Calculated properties

rhombohedral CdAlSbS in R3m, rhombohedral, point defect V_Sb, in the growth that favours it most
functional: r²SCAN+rVV10 with HSE06 band edges
formation energy with Fermi level at valence band top (charge +3): 2.93 eV
formation energy with Fermi level at valence band top (charge +1): 2.81 eV
formation energy with Fermi level at valence band top (charge 0): 3.84 eV

tetragonal ErZnAsO(001) surface in P4/nmm, tetragonal, terminated by a half layer of Zn over As, from the bulk band edges
functional: HSE06
remark: 4f levels left out
ionization energy: 4.89 eV